Relaxed structures from a DFT study of Os on Ge's site in GeO2 (P42/mnm)

They can include metastable forms and reference structures, such as a clean host or a free molecule. Learned potentials proposed many of the starting structures, and made any amorphous part.

A periodic cell (Ge47O96Os, net moment 2 μB), relaxed in HSE06:
144
Lattice="0 8.8233 8.6103 8.8233 0 -8.6103 0 8.8233 -8.6103" pbc="T T T"
O 7.461 7.461 -14.338
O 7.97 5.267 -12.914
Ge 6.617 6.617 -12.908
O 5.267 7.97 -12.914
O 7.967 9.679 -12.881
Ge 8.821 4.41 -11.482
O 7.469 7.469 -11.47
Ge 4.41 8.821 -11.482
O 5.76 10.178 -11.475
O 7.469 11.887 -11.475
O 7.968 5.26 -10.043
Ge 6.616 6.616 -10.043
O 5.26 7.968 -10.043
O 3.555 9.679 -10.048
O 7.968 9.679 -10.036
Ge 6.614 11.033 -10.043
O 5.265 12.382 -10.045
O 7.968 14.092 -10.048
O 7.482 3.041 -8.61
Ge 4.412 4.412 -8.61
O 5.762 5.762 -8.61
O 3.041 7.482 -8.61
O 7.469 7.469 -8.61
Ge 4.407 8.823 -8.61
O 5.759 10.178 -8.61
O 7.469 11.887 -8.61
Ge 6.616 2.207 -7.164
O 5.266 3.557 -7.177
O 3.557 5.266 -7.177
O 7.968 5.26 -7.178
Ge 2.207 6.616 -7.164
Ge 6.616 6.616 -7.178
O 5.26 7.968 -7.178
O 3.555 9.679 -7.173
O 7.968 9.679 -7.185
Ge 2.224 11.047 -7.16
Ge 6.614 11.033 -7.178
O 5.264 12.382 -7.175
O 7.968 14.092 -7.173
Ge 6.599 15.422 -7.16
O 7.954 0.869 -7.076
O 0.869 7.954 -7.076
O 7.469 7.469 -5.751
O 5.751 1.361 -5.727
O 3.061 3.061 -5.743
O 7.462 3.072 -5.727
Ge 4.412 4.412 -5.74
Ge 8.821 4.41 -5.739
O 1.361 5.751 -5.727
O 5.762 5.762 -5.743
O 3.072 7.462 -5.727
Ge 0 8.823 -5.682
Ge 4.41 8.821 -5.739
O 1.362 10.186 -5.727
O 5.76 10.178 -5.746
O 3.067 11.89 -5.732
O 7.469 11.887 -5.746
Ge 4.412 13.235 -5.739
O 5.756 14.579 -5.732
Ge 6.613 2.21 -4.297
O 5.264 3.559 -4.304
O 3.559 5.264 -4.304
O 7.97 5.267 -4.307
Ge 2.21 6.613 -4.297
Ge 6.617 6.617 -4.313
O 0.856 7.967 -4.27
O 5.267 7.97 -4.307
O 3.556 9.676 -4.304
O 7.967 9.679 -4.34
Ge 2.206 11.029 -4.298
Ge 6.613 11.034 -4.313
O 0.853 12.379 -4.304
O 5.264 12.383 -4.306
O 3.559 14.087 -4.306
O 3.067 3.067 -2.878
Ge 4.412 4.412 -2.872
O 1.355 5.76 -2.865
O 5.756 5.756 -2.878
O 3.064 7.469 -2.865
O 7.461 7.461 -2.883
Ge 4.413 8.826 -2.872
O 1.354 10.178 -2.86
O 5.751 10.184 -2.883
O 3.061 11.884 -2.867
O 7.462 11.895 -2.883
Ge 0.002 13.236 -2.872
Ge 4.412 13.235 -2.87
O 1.361 14.575 -2.883
O 5.762 14.586 -2.867
O 3.072 16.286 -2.883
Ge 0 8.823 -2.847
Ge 2.224 2.224 -1.451
Ge 6.599 6.599 -1.451
O 7.954 9.693 -1.534
O 0.869 16.777 -1.534
O 0.856 3.555 -1.438
O 3.559 5.265 -1.435
Ge 2.209 6.614 -1.432
O 0.856 7.968 -1.426
O 5.269 7.968 -1.438
O 3.564 9.679 -1.433
Ge 2.207 11.031 -1.432
Ge 6.616 11.03 -1.446
O 0.855 12.387 -1.433
O 5.266 12.381 -1.433
O 3.557 14.089 -1.433
Ge 2.207 15.439 -1.446
Os 0 0 0
O 1.382 1.382 0
O 3.068 3.068 0
Ge 0 4.407 0
Ge 4.412 4.412 0
O 1.354 5.759 0
O 5.756 5.756 0
O 7.441 7.441 0
O 3.064 7.469 0
Ge 0 8.823 0
Ge 4.417 8.824 0
O 1.354 10.177 0
O 5.782 10.164 0
O 3.061 11.885 0
Ge 0 13.24 0
O 1.341 14.605 0
O 0.856 3.555 1.438
O 3.559 5.265 1.435
Ge 2.209 6.614 1.432
O 0.856 7.968 1.426
O 5.269 7.968 1.438
O 3.564 9.679 1.433
Ge 2.207 11.031 1.432
O 0.855 12.387 1.432
Ge 0 8.823 2.847
O 1.355 5.76 2.865
O 3.064 7.469 2.865
Ge 4.413 8.826 2.872
O 1.354 10.178 2.86
Ge 0.002 13.236 2.872
Ge 2.21 6.613 4.297
O 0.856 7.967 4.27
O 3.556 9.676 4.304
Ge 2.206 11.029 4.298
O 0.853 12.379 4.303
Ge 0 8.823 5.682
O 1.362 10.186 5.727

A periodic cell (Ge47O96Os, charge +1, net moment 3 μB), relaxed in HSE06:
144
Lattice="0 8.8233 8.6103 8.8233 0 -8.6103 0 8.8233 -8.6103" pbc="T T T"
O 7.474 7.469 -14.35
Ge 6.618 6.617 -12.916
O 5.267 7.973 -12.918
O 7.968 9.679 -12.912
Ge 8.82 4.409 -11.479
O 7.463 7.472 -11.478
Ge 8.822 8.825 -11.477
Ge 4.445 8.856 -11.488
O 5.77 10.181 -11.481
O 7.465 11.877 -11.481
Ge 8.79 13.202 -11.488
O 7.964 5.261 -10.045
Ge 6.62 6.613 -10.045
O 5.249 7.963 -10.045
O 3.551 9.661 -10.045
O 7.965 9.682 -10.045
Ge 6.618 11.029 -10.045
O 5.27 12.376 -10.045
O 7.986 14.095 -10.045
Ge 8.799 0.025 -8.59
O 7.469 3.058 -8.609
Ge 4.436 4.387 -8.59
Ge 8.82 4.409 -8.612
O 5.755 5.762 -8.61
O 3.068 7.48 -8.555
O 7.463 7.472 -8.612
Ge 8.822 8.825 -8.614
Ge 4.445 8.856 -8.603
O 1.35 10.167 -8.61
O 5.77 10.181 -8.61
O 3.06 11.875 -8.612
O 7.465 11.877 -8.61
Ge 8.79 13.202 -8.603
O 5.772 14.586 -8.612
O 7.48 16.296 -8.61
O 7.967 0.857 -7.162
Ge 6.618 2.206 -7.176
O 5.268 3.555 -7.162
O 3.556 5.268 -7.171
O 7.966 5.263 -7.179
Ge 6.618 6.617 -7.174
O 0.856 7.967 -7.171
O 5.267 7.973 -7.173
O 3.562 9.679 -7.173
O 7.968 9.679 -7.179
Ge 2.205 11.03 -7.174
Ge 6.617 11.029 -7.165
O 5.267 12.379 -7.179
O 7.968 14.085 -7.173
Ge 6.617 15.442 -7.174
Ge 2.206 6.617 -7.102
Ge 4.409 13.238 -5.752
O 5.765 1.353 -5.742
O 3.058 3.062 -5.739
O 7.47 3.059 -5.742
Ge 4.409 4.414 -5.729
Ge 8.818 4.406 -5.747
O 1.349 5.761 -5.711
O 5.761 5.765 -5.739
O 3.063 7.474 -5.711
O 7.474 7.469 -5.741
Ge 0.003 8.82 -5.729
Ge 4.417 8.829 -5.734
O 1.354 10.172 -5.739
O 5.765 10.176 -5.739
O 3.058 11.886 -5.741
O 7.47 11.882 -5.739
Ge 8.818 13.229 -5.734
O 5.761 14.589 -5.741
O 3.562 0.855 -4.308
Ge 2.205 2.206 -4.306
Ge 6.617 2.206 -4.316
O 5.267 3.556 -4.302
O 3.558 5.265 -4.295
O 7.968 5.262 -4.308
Ge 2.206 6.617 -4.277
Ge 6.617 6.618 -4.306
O 0.853 7.97 -4.295
O 5.269 7.972 -4.302
O 3.56 9.681 -4.302
O 7.967 9.68 -4.318
Ge 2.207 11.028 -4.306
Ge 6.617 11.029 -4.305
O 0.85 12.38 -4.308
O 5.268 12.378 -4.318
O 3.556 14.091 -4.309
O 7.966 14.086 -4.302
O 3.06 3.052 -2.868
Ge 4.413 4.41 -2.866
O 1.35 5.762 -2.861
O 5.772 5.763 -2.868
O 3.062 7.473 -2.861
O 7.48 7.473 -2.871
Ge 4.415 8.826 -2.869
Ge 8.799 8.848 -2.891
O 1.351 10.183 -2.868
O 5.766 10.177 -2.872
O 3.062 11.892 -2.871
O 7.469 11.881 -2.872
Ge 4.436 13.21 -2.891
O 1.344 14.578 -2.925
O 5.755 14.585 -2.871
O 3.068 16.303 -2.925
Ge 2.201 2.208 -1.435
O 0.849 3.553 -1.435
O 3.561 5.262 -1.435
Ge 2.206 6.617 -1.435
Ge 6.615 6.622 -1.435
O 0.85 7.973 -1.435
O 5.271 7.974 -1.435
O 3.562 9.682 -1.435
O 7.966 9.68 -1.435
Ge 2.211 11.027 -1.435
Ge 6.618 11.029 -1.435
O 0.86 12.397 -1.435
O 5.269 12.378 -1.435
O 3.579 14.068 -1.435
Os 2.206 15.441 -1.435
O 0.833 16.814 -1.435
Ge 4.413 4.41 -0.004
O 1.35 5.762 -0.009
O 3.062 7.473 -0.009
Ge 4.415 8.826 -0.002
O 1.351 10.183 -0.002
O 5.766 10.177 0.001
O 3.062 11.892 0
O 1.344 14.579 0.055
O 0.851 3.554 1.432
O 3.558 5.265 1.425
Ge 2.206 6.617 1.407
O 0.853 7.97 1.425
O 5.269 7.972 1.432
O 3.56 9.681 1.432
Ge 2.207 11.028 1.436
O 0.85 12.38 1.438
O 1.349 5.761 2.841
O 3.063 7.474 2.841
Ge 0.003 8.82 2.858
Ge 4.417 8.829 2.863
O 1.354 10.172 2.869
Ge 2.206 6.617 4.232
O 0.856 7.967 4.301
O 0.851 12.377 4.308
O 1.35 10.167 5.74

A periodic cell (Ge47O96Os, charge +2), relaxed in HSE06:
144
Lattice="0 8.8233 8.6103 8.8233 0 -8.6103 0 8.8233 -8.6103" pbc="T T T"
O 7.505 7.474 -14.357
Ge 8.781 8.865 -14.298
O 7.978 5.269 -12.915
Ge 6.621 6.619 -12.913
O 5.277 7.977 -12.923
O 7.96 9.687 -12.887
Ge 6.617 11.029 -12.909
Ge 8.816 4.405 -11.471
O 7.474 7.471 -11.477
Ge 4.418 8.83 -11.489
O 5.764 10.175 -11.477
O 7.471 11.883 -11.477
Ge 8.816 13.228 -11.489
Ge 6.617 11.029 -10.053
O 7.958 5.258 -10.038
Ge 6.614 6.616 -10.048
O 5.256 7.966 -10.046
O 3.554 9.668 -10.046
O 7.967 9.679 -10.035
O 5.267 12.379 -10.035
O 7.979 14.093 -10.046
O 3.051 7.462 -8.658
O 7.465 3.053 -8.607
Ge 8.821 4.409 -8.607
O 5.729 5.761 -8.604
O 7.454 7.466 -8.608
Ge 8.821 8.825 -8.603
Ge 4.45 8.862 -8.616
O 1.349 10.141 -8.604
O 5.77 10.181 -8.609
O 3.055 11.866 -8.608
O 7.465 11.877 -8.609
Ge 4.414 13.233 -8.603
Ge 8.785 13.196 -8.616
O 5.78 14.592 -8.608
O 7.505 16.297 -8.604
O 7.994 0.83 -7.175
Ge 6.617 2.206 -7.175
O 5.241 3.582 -7.175
O 3.506 5.317 -7.175
O 7.956 5.256 -7.175
Os 2.206 6.617 -7.175
Ge 6.619 6.611 -7.175
O 0.906 7.918 -7.175
O 5.239 7.956 -7.175
O 3.544 9.651 -7.175
O 7.965 9.682 -7.175
Ge 2.2 11.031 -7.175
Ge 6.617 11.029 -7.175
O 5.27 12.377 -7.175
O 7.996 14.102 -7.175
Ge 6.616 15.447 -7.175
O 5.77 1.358 -5.744
O 3.062 3.094 -5.746
O 7.465 3.053 -5.744
Ge 4.454 4.37 -5.687
Ge 8.821 4.409 -5.743
O 1.361 5.773 -5.692
O 5.729 5.761 -5.746
O 3.051 7.463 -5.692
O 7.454 7.466 -5.743
Ge 8.821 8.825 -5.748
Ge 4.45 8.862 -5.734
O 1.349 10.141 -5.746
O 5.77 10.181 -5.742
O 3.055 11.866 -5.743
O 7.465 11.877 -5.742
Ge 4.414 13.233 -5.748
Ge 8.785 13.196 -5.734
O 5.78 14.592 -5.743
O 3.565 0.865 -4.312
Ge 2.207 2.21 -4.303
O 5.275 3.548 -4.277
O 0.858 3.567 -4.305
O 3.559 5.264 -4.297
O 7.958 5.258 -4.312
Ge 6.614 6.616 -4.303
O 0.852 7.971 -4.297
O 5.256 7.966 -4.305
O 3.554 9.668 -4.305
O 7.967 9.679 -4.316
Ge 2.205 11.025 -4.303
Ge 6.617 11.029 -4.297
O 0.846 12.37 -4.312
O 5.267 12.379 -4.316
O 3.558 14.088 -4.322
Ge 2.206 6.618 -4.212
O 3.059 3.062 -2.867
O 5.761 5.764 -2.867
O 7.474 7.471 -2.874
Ge 4.418 8.83 -2.861
O 1.352 10.173 -2.867
O 5.764 10.175 -2.874
O 3.059 11.885 -2.874
O 7.471 11.883 -2.874
Ge 4.409 13.238 -2.897
O 1.349 14.584 -2.908
O 5.761 14.587 -2.874
O 3.063 16.298 -2.908
Ge 4.409 4.415 -2.844
O 1.349 5.76 -2.832
O 3.063 7.475 -2.832
Ge 0.003 8.82 -2.844
O 7.96 9.687 -1.463
O 5.275 12.372 -1.464
Ge 2.206 15.441 -1.528
Ge 2.205 2.202 -1.437
O 0.846 3.546 -1.428
O 3.558 5.265 -1.418
Ge 2.206 6.617 -1.398
Ge 6.621 6.619 -1.437
O 0.853 7.97 -1.418
O 5.277 7.977 -1.428
O 3.565 9.689 -1.428
Ge 2.207 11.033 -1.437
Ge 6.617 11.029 -1.441
O 0.858 12.39 -1.435
O 3.559 14.087 -1.443
O 0.852 16.794 -1.443
Ge 8.781 8.865 -0.053
Ge 4.454 13.193 -0.053
O 1.349 5.76 0.013
O 3.063 7.475 0.013
Ge 4.414 8.826 0.003
O 1.357 10.192 0.002
O 5.77 10.182 0.004
O 3.062 11.917 0.006
O 1.361 14.596 -0.048
O 0.844 3.545 1.435
O 3.563 5.26 1.435
Ge 2.206 6.617 1.435
O 0.849 7.975 1.435
O 5.278 7.979 1.435
O 3.567 9.69 1.435
Ge 2.212 11.027 1.435
O 0.867 12.407 1.435
O 1.349 5.76 2.857
O 3.063 7.475 2.857
Ge 4.414 8.826 2.867
O 1.357 10.192 2.868
Ge 2.206 6.617 4.268
O 0.853 7.97 4.288
Ge 0.003 8.82 5.714
O 1.352 10.173 5.737

A periodic cell (Ge47O96Os, charge +2), relaxed in HSE06:
144
Lattice="0 8.8233 8.6103 8.8233 0 -8.6103 0 8.8233 -8.6103" pbc="T T T"
O 7.473 7.47 -14.35
O 7.967 9.679 -12.911
Ge 8.822 4.41 -11.481
O 7.458 7.469 -11.481
Ge 8.822 8.826 -11.476
Ge 4.478 8.89 -11.481
O 5.778 10.19 -11.484
O 7.463 11.875 -11.482
Ge 8.778 13.19 -11.492
O 7.96 5.258 -10.048
Ge 6.623 6.611 -10.046
O 5.251 7.968 -10.048
O 3.556 9.663 -10.048
O 7.963 9.683 -10.047
Ge 6.617 11.029 -10.047
O 5.271 12.375 -10.047
O 7.983 14.091 -10.046
Ge 8.795 0.039 -8.577
O 7.464 3.053 -8.613
Ge 4.45 4.384 -8.577
Ge 8.82 4.408 -8.615
O 5.742 5.766 -8.614
O 3.071 7.483 -8.565
O 7.461 7.47 -8.613
Ge 8.821 8.824 -8.617
Ge 4.456 8.868 -8.601
O 1.354 10.154 -8.614
O 5.771 10.183 -8.611
O 3.058 11.873 -8.613
O 7.456 11.868 -8.609
Ge 8.756 13.168 -8.612
O 5.777 14.589 -8.612
O 7.498 16.297 -8.618
O 7.967 0.854 -7.156
Ge 6.613 2.201 -7.176
O 5.266 3.556 -7.156
O 3.544 5.274 -7.178
O 7.958 5.258 -7.184
Ge 6.618 6.618 -7.174
O 0.862 7.956 -7.178
O 5.265 7.974 -7.173
O 3.562 9.678 -7.173
O 7.967 9.679 -7.182
Ge 2.206 11.03 -7.174
Ge 6.613 11.025 -7.16
O 5.267 12.379 -7.182
O 7.985 14.095 -7.187
Ge 6.619 15.446 -7.176
Ge 2.23 6.642 -7.083
Ge 8.81 4.399 -5.753
Ge 4.408 13.24 -5.761
O 5.761 1.349 -5.739
O 3.058 3.061 -5.739
O 7.467 3.056 -5.747
Ge 4.406 4.415 -5.721
O 1.355 5.767 -5.719
O 5.756 5.768 -5.741
O 3.071 7.483 -5.7
O 7.479 7.467 -5.741
Ge 0.003 8.818 -5.721
Ge 4.424 8.836 -5.729
O 1.356 10.168 -5.741
O 5.767 10.179 -5.736
O 3.055 11.891 -5.741
O 7.474 11.886 -5.744
Ge 8.822 13.234 -5.738
O 5.762 14.588 -5.743
Ge 6.621 2.21 -4.323
O 5.267 3.556 -4.301
O 3.556 5.265 -4.294
O 7.969 5.261 -4.31
Ge 2.206 6.618 -4.27
Ge 6.616 6.617 -4.308
O 0.853 7.968 -4.294
O 5.276 7.978 -4.299
O 3.566 9.688 -4.299
O 7.969 9.679 -4.327
Ge 2.205 11.028 -4.308
Ge 6.622 11.034 -4.306
O 0.849 12.381 -4.31
O 5.267 12.381 -4.327
O 3.549 14.102 -4.305
O 7.965 14.086 -4.305
Ge 6.616 15.436 -4.306
O 5.25 16.787 -4.296
O 3.057 3.047 -2.87
Ge 4.414 4.411 -2.866
O 1.349 5.761 -2.861
O 5.774 5.766 -2.869
O 3.062 7.474 -2.859
O 7.492 7.469 -2.869
Ge 4.415 8.827 -2.868
Ge 8.784 8.851 -2.906
O 1.354 10.186 -2.869
O 5.77 10.182 -2.87
O 3.057 11.904 -2.869
O 7.468 11.881 -2.871
Ge 4.439 13.197 -2.906
O 1.34 14.575 -2.917
O 5.737 14.585 -2.865
O 3.048 16.283 -2.861
Ge 2.199 2.212 -1.436
O 0.846 3.548 -1.438
O 3.562 5.261 -1.436
Ge 2.206 6.618 -1.436
Ge 6.611 6.624 -1.436
O 0.849 7.974 -1.436
O 5.275 7.977 -1.435
O 3.565 9.687 -1.435
O 7.981 9.666 -1.436
Ge 2.212 11.023 -1.436
Ge 6.617 11.029 -1.436
O 0.855 12.395 -1.435
O 5.254 12.393 -1.436
O 3.544 14.103 -1.436
Os 2.205 15.441 -1.436
O 0.867 16.779 -1.436
Ge 4.412 4.41 -0.007
O 1.349 5.761 -0.013
O 3.062 7.474 -0.012
Ge 4.413 8.825 -0.001
O 1.354 10.189 -0.002
O 5.766 10.178 -0.002
O 3.062 11.91 -0.007
O 1.363 14.598 -0.011
O 0.846 3.547 1.427
O 3.558 5.267 1.422
Ge 2.205 6.617 1.398
O 0.855 7.97 1.422
O 5.27 7.972 1.433
O 3.56 9.682 1.433
Ge 2.21 11.031 1.434
O 0.86 12.397 1.423
O 1.34 5.752 2.828
O 3.056 7.468 2.847
Ge 0.005 8.82 2.849
Ge 4.412 8.824 2.866
O 1.353 10.174 2.867
Ge 2.181 6.593 4.211
O 0.867 7.961 4.306
O 3.551 9.662 4.314
Ge 2.201 11.028 4.304
O 0.851 12.377 4.305
O 1.349 10.149 5.745

A periodic cell (Ge47O96Os, charge +1, net moment 1 μB), relaxed in HSE06:
144
Lattice="0 8.8233 8.6103 8.8233 0 -8.6103 0 8.8233 -8.6103" pbc="T T T"
O 7.492 7.472 -14.354
Ge 8.797 8.85 -14.316
O 7.967 5.263 -12.909
Ge 6.621 6.617 -12.914
O 5.274 7.975 -12.923
O 7.962 9.686 -12.899
Ge 6.618 11.03 -12.913
Ge 8.818 4.407 -11.473
O 7.473 7.471 -11.479
Ge 4.417 8.83 -11.49
O 5.765 10.177 -11.481
O 7.47 11.882 -11.481
Ge 8.818 13.23 -11.49
O 5.268 7.973 -10.053
O 3.561 9.68 -10.053
Ge 6.617 11.03 -10.05
O 7.967 14.086 -10.053
O 7.961 5.261 -10.039
Ge 6.614 6.619 -10.048
O 7.968 9.68 -10.039
O 5.267 12.38 -10.039
O 3.066 7.478 -8.684
O 7.467 3.056 -8.608
Ge 8.821 4.41 -8.608
O 5.743 5.763 -8.608
O 7.46 7.47 -8.609
Ge 4.431 8.843 -8.62
Ge 8.822 8.825 -8.606
O 1.351 10.155 -8.608
O 5.766 10.178 -8.61
O 3.057 11.873 -8.609
O 7.469 11.881 -8.61
Ge 4.413 13.234 -8.606
Ge 8.804 13.216 -8.62
O 5.775 14.59 -8.609
O 7.492 16.296 -8.608
O 7.983 0.841 -7.176
Ge 6.618 2.206 -7.176
O 5.252 3.572 -7.176
O 3.537 5.287 -7.176
O 7.961 5.261 -7.176
Os 2.206 6.618 -7.176
Ge 6.617 6.616 -7.176
O 0.875 7.95 -7.176
O 5.245 7.959 -7.176
O 3.547 9.657 -7.176
O 7.967 9.681 -7.176
Ge 2.204 11.029 -7.176
Ge 6.617 11.03 -7.176
O 5.268 12.379 -7.176
O 7.99 14.1 -7.176
Ge 6.618 15.443 -7.176
O 5.768 1.356 -5.744
O 3.06 3.081 -5.744
O 7.467 3.056 -5.744
Ge 4.438 4.386 -5.705
Ge 8.821 4.41 -5.744
O 1.346 5.758 -5.668
O 5.743 5.763 -5.744
O 3.066 7.478 -5.668
O 7.46 7.47 -5.743
Ge 4.431 8.843 -5.732
Ge 8.822 8.825 -5.746
O 1.351 10.155 -5.744
O 5.766 10.178 -5.743
O 3.057 11.873 -5.743
O 7.469 11.881 -5.743
Ge 4.413 13.234 -5.746
Ge 8.804 13.216 -5.732
O 5.775 14.59 -5.743
O 3.563 0.863 -4.313
Ge 2.205 2.21 -4.304
O 0.851 3.556 -4.299
O 5.273 3.55 -4.289
O 3.563 5.261 -4.293
O 7.961 5.261 -4.313
Ge 6.614 6.619 -4.304
O 0.848 7.975 -4.293
O 5.268 7.973 -4.299
O 3.561 9.68 -4.299
O 7.968 9.68 -4.313
Ge 2.207 11.026 -4.304
Ge 6.617 11.03 -4.302
O 0.849 12.373 -4.313
O 5.267 12.38 -4.313
O 3.559 14.088 -4.32
Ge 2.206 6.618 -4.234
O 3.059 3.062 -2.868
Ge 4.41 4.413 -2.854
O 5.762 5.765 -2.868
O 7.473 7.471 -2.874
Ge 0.001 8.823 -2.854
Ge 4.417 8.83 -2.862
O 1.353 10.174 -2.868
O 5.765 10.177 -2.872
O 3.059 11.885 -2.874
O 7.47 11.882 -2.872
Ge 4.411 13.237 -2.888
O 1.349 14.585 -2.906
O 5.762 14.588 -2.874
O 3.062 16.298 -2.906
O 1.349 5.762 -2.836
O 3.062 7.475 -2.836
O 7.962 9.686 -1.453
O 5.273 12.374 -1.453
Ge 2.206 15.441 -1.508
Ge 2.207 2.203 -1.438
O 0.849 3.55 -1.429
O 3.559 5.265 -1.422
Ge 2.206 6.618 -1.407
Ge 6.621 6.617 -1.438
O 0.852 7.971 -1.422
O 5.274 7.975 -1.429
O 3.563 9.686 -1.429
Ge 2.205 11.033 -1.438
Ge 6.618 11.03 -1.439
O 0.851 12.379 -1.443
O 3.563 14.084 -1.449
O 0.848 16.799 -1.449
O 1.346 14.581 -0.074
O 1.35 5.762 0.01
O 3.062 7.474 0.01
Ge 4.414 8.826 0.002
Ge 8.797 8.85 -0.037
O 1.354 10.187 0.001
O 5.768 10.18 0.002
O 3.06 11.904 0.002
Ge 4.438 13.209 -0.037
O 0.848 3.55 1.434
O 3.561 5.263 1.434
Ge 2.206 6.618 1.434
O 0.85 7.973 1.434
O 5.274 7.976 1.434
O 3.563 9.687 1.434
Ge 2.208 11.03 1.434
O 0.865 12.402 1.434
O 1.35 5.762 2.858
O 3.062 7.474 2.858
Ge 4.414 8.826 2.866
O 1.354 10.187 2.867
Ge 2.206 6.618 4.276
O 0.852 7.971 4.29
Ge 0.001 8.823 5.722
O 1.353 10.174 5.737

A periodic cell (Ge47O96Os, net moment 2 μB), relaxed in HSE06:
144
Lattice="0 8.8233 8.6103 8.8233 0 -8.6103 0 8.8233 -8.6103" pbc="T T T"
O 7.473 7.47 -14.35
O 5.278 7.978 -12.929
O 7.968 9.679 -12.913
Ge 8.819 4.408 -11.479
O 7.465 7.473 -11.479
Ge 4.413 8.825 -11.492
Ge 8.821 8.825 -11.479
O 5.763 10.175 -11.48
O 7.471 11.883 -11.48
Ge 8.822 13.234 -11.493
O 7.965 5.263 -10.047
Ge 6.612 6.618 -10.047
O 5.247 7.958 -10.047
O 3.546 9.659 -10.047
O 7.967 9.679 -10.047
Ge 6.617 11.029 -10.047
O 5.267 12.379 -10.047
O 7.987 14.1 -10.047
Ge 8.804 0.019 -8.595
O 7.47 3.059 -8.61
Ge 4.43 4.393 -8.595
Ge 8.819 4.408 -8.614
O 5.761 5.762 -8.609
O 7.465 7.473 -8.614
Ge 4.413 8.825 -8.601
Ge 8.821 8.825 -8.614
O 1.35 10.173 -8.609
O 5.763 10.175 -8.613
O 3.061 11.877 -8.614
O 7.471 11.883 -8.613
Ge 8.822 13.234 -8.601
O 5.769 14.586 -8.614
O 7.474 16.297 -8.609
O 3.075 7.487 -8.512
O 7.962 0.862 -7.168
Ge 6.617 2.206 -7.175
O 5.273 3.55 -7.168
O 3.568 5.255 -7.163
O 7.965 5.264 -7.182
Ge 6.616 6.62 -7.175
O 0.843 7.98 -7.163
O 5.278 7.978 -7.164
O 3.566 9.69 -7.164
O 7.968 9.679 -7.18
Ge 2.208 11.028 -7.175
Ge 6.617 11.029 -7.176
O 5.267 12.38 -7.18
O 7.957 14.08 -7.164
Ge 6.619 15.438 -7.175
Ge 2.206 6.618 -7.118
O 5.765 1.354 -5.742
O 3.058 3.061 -5.74
O 7.469 3.058 -5.742
Ge 4.412 4.412 -5.734
Ge 8.818 4.407 -5.749
O 1.35 5.762 -5.707
O 5.762 5.765 -5.74
O 3.061 7.474 -5.707
O 7.473 7.47 -5.743
Ge 0 8.824 -5.734
Ge 4.416 8.828 -5.734
O 1.353 10.174 -5.74
O 5.765 10.177 -5.741
O 3.058 11.885 -5.743
O 7.469 11.881 -5.741
Ge 4.412 13.235 -5.749
Ge 8.818 13.23 -5.734
O 5.762 14.588 -5.743
O 3.566 0.866 -4.319
Ge 6.617 2.206 -4.306
O 5.267 3.556 -4.303
O 3.56 5.264 -4.296
O 7.957 5.257 -4.319
Ge 2.206 6.618 -4.283
Ge 6.619 6.615 -4.308
O 0.852 7.972 -4.296
O 5.269 7.972 -4.301
O 3.559 9.681 -4.301
O 7.962 9.685 -4.315
Ge 2.203 11.031 -4.308
Ge 6.617 11.029 -4.308
O 0.845 12.369 -4.319
O 5.273 12.374 -4.315
O 3.568 14.079 -4.319
O 7.965 14.087 -4.301
Ge 6.616 15.443 -4.308
O 1.336 14.572 -2.971
O 3.075 16.31 -2.97
O 3.061 3.054 -2.869
Ge 4.413 4.41 -2.868
O 1.35 5.762 -2.862
O 5.769 5.762 -2.869
O 3.061 7.473 -2.862
O 7.474 7.473 -2.874
Ge 4.415 8.827 -2.869
Ge 8.804 8.842 -2.887
O 1.35 10.181 -2.869
O 5.764 10.176 -2.873
O 3.061 11.886 -2.874
O 7.47 11.882 -2.873
Ge 4.43 13.217 -2.887
O 5.761 14.585 -2.874
Ge 2.206 2.201 -1.436
O 0.851 3.553 -1.436
O 3.56 5.264 -1.436
Ge 2.206 6.618 -1.436
Ge 6.622 6.617 -1.436
O 0.852 7.972 -1.436
O 5.27 7.972 -1.436
O 3.56 9.682 -1.436
O 7.961 9.686 -1.436
Ge 2.205 11.034 -1.436
Ge 6.617 11.029 -1.436
O 0.865 12.399 -1.436
O 5.274 12.373 -1.436
O 3.588 14.059 -1.436
Os 2.205 15.441 -1.436
O 0.823 16.823 -1.436
Ge 4.413 4.41 -0.004
O 1.35 5.762 -0.011
O 3.061 7.473 -0.011
Ge 4.415 8.827 -0.004
O 1.35 10.181 -0.004
O 5.764 10.176 0
O 3.061 11.886 0.001
O 1.336 14.572 0.098
O 0.852 3.554 1.429
O 3.56 5.264 1.423
Ge 2.206 6.618 1.411
O 0.851 7.972 1.423
O 5.269 7.972 1.429
O 3.559 9.681 1.429
Ge 2.203 11.031 1.436
O 0.845 12.369 1.447
O 1.35 5.762 2.834
O 3.061 7.474 2.834
Ge 0 8.824 2.861
Ge 4.416 8.828 2.861
O 1.353 10.174 2.867
Ge 2.205 6.618 4.246
O 0.843 7.98 4.291
Ge 2.208 11.028 4.302
O 0.852 12.377 4.309
O 1.35 10.173 5.736
